DFT results

| formula | symmetry | functional | average Cd-site bond length (5 nearest neighbors) [angstrom] |
|---|---|---|---|
| PdCdP4 | No. 7 | PBEsol | 2.639 |